Simulation summary

At the LAK level, a 2D form of BiAs5Se2Te7 shows a mh* (harmonic average over directions) of 0.342 m_e.